ordered NiGe0.75Si0.25 [P2_1/m], (012)-oriented surface
functional: DFT (r2SCAN)
r²SCAN adsorption energy of H: -0.60 eV
r²SCAN adsorption energy of O: -0.17 eV
r²SCAN adsorption energy difference ΔE_H* − ΔE_O*: -0.43 eV